Calculated properties

crystal	system	theory	remark	result
CH₃CC(ads) → CH₂CC(ads) + H(ads) on Al-terminated D023-ZrAl₃(110)	-	r²SCAN+rVV10//rev-vdW-DF2	not checked against measurements	energy change of the surface reaction, each species adsorbed on its own 0.08 eV
hydroxylated monoclinic HfO2(001), with 7.6 bridging OH per nm²	reaction O-H* + O-AlMe(OiPr)* → (O)2Al(OiPr)* + CH4 (later ligand exchange; following O-H* + AlMe2(OiPr) → O-AlMe(OiPr)* + CH4; the grafted Al is bonded to two O and one OH of the surface), 1.06 nm² cell	rev-vdW-DF2//r²SCAN+rVV10	not checked against measurements	energy of the separated products relative to the initial state 0.09 eV; ΔEr to the adsorbed state, before desorption -0.14 eV; desorption energy E_des of the gaseous product 0.23 eV
the reaction CHCHCC* → CHCC* + CH* on Si/Ti-terminated Ti5Si3(0001)	-	optB88-vdW//rev-vdW-DF2	not checked against measurements; the program warned about an electronic state	energy change of the surface reaction, each species adsorbed on its own -0.70 eV
reaction Co(tmeda)Cl2* → Co(CH3N(CH3)CH2CHN(CH3)CH3)Cl2* + H* on Si-terminated CoSi2(111)	tmeda: tetramethylethylenediamine	r²SCAN+rVV10//rev-vdW-DF2	this method puts whole depositions too far uphill; a bond is so stretched that an adsorbate may be little more than its pieces	energy change of the surface reaction, each species adsorbed on its own 0.13 eV
Si₀.₅Ge₀.₅(100)-(2×1) surface, each dimer atom capped by one F	etch step H(g) → H (on its neighbour Si), with the surface's Ge-Si parted (the first reaction of H• near the Ge-Si dimer bond of (*Si)2(*SiF)GeF), near the site: one Si atom starts bonded to F at 1.59, Ge at 2.38, Ge at 2.39, Ge at 2.46 Å, 1.22 nm² cell	HSE06-D3(BJ)//r²SCAN+rVV10 with a ωB97M-V cluster correction	not checked against measurements; its electronic state is in doubt; one random arrangement of the alloy	reaction energy relative to the separated reactants -1.33 eV
reaction Sc(CH3NC(CH3)NCH2)Cp2* → ScCp2* + CH3NC(CH3)NCH2* on Sc/Si-terminated ScSi(010) (axes c < a < b)	-	optB88-vdW//rev-vdW-DF2	this method puts whole depositions too far uphill; an adsorbate's ring lies on the surface, and has nearly left its metal	energy change of the surface reaction, each species adsorbed on its own 0.24 eV
reaction Ni(CH₂CHCH₂)* → Ni* + CH₂CHCH₂* on Si-terminated NiSi₂(111) precovered with 7.8 Si per nm²	cell cross-section 1.15 nm^2	rev-vdW-DF2	this method puts whole depositions too far uphill; the surface itself rearranges	energy change of the surface reaction, each species adsorbed on its own -0.34 eV
the reaction OH* → H* + O* on Ru/Si-terminated CsCl-type RuSi(110) precovered with 12.3 Si per nm²	0.97 nm² cell	RPBE//rev-vdW-DF2	not checked against measurements	energy change of the surface reaction, each species adsorbed on its own -1.11 eV